With GGA-PBEsol, we obtain for a (110) slab of Mg5In4Al (P4/mmm) (8.9 Å film) a calculated energy band gap of 0.0 eV.
Calculations on Sr3Mg3Sn2O (P1) with HSE yield a calculated energy band gap of 0.0 eV.
With TASK, we obtain for a (0001)-oriented slab of Au2Ag3 (about 12 Å thick ({111} on the underlying cubic axes), with Li for the outermost Ag) a calculated energy band gap of 0.0 eV.
With DFT-LDA, we obtain for the (101) surface of PdAuAl4 (P4/mmm) (6.9 Å film) a calculated energy band gap of 0.0 eV.
With r²SCAN, we obtain for the (10-11) surface of Ca4S3 (R-3m) (10.2 Å film) a calculated energy band gap of 0.0 eV.
Calculations on the (110) surface of Pt5Au4 (I4/mmm) (12.0 Å film) with vdW-DF3-opt2 yield a calculated energy band gap of 0.0 eV.
With r²SCAN, we obtain for VCo6Ge6 (P6/mmm) a calculated energy band gap of 0.0 eV.
With HSE, we obtain for a (11-20) slab of MgHg2Zn2Te5 (R3m) (4.5 Å film) a calculated energy band gap of 2.7 eV.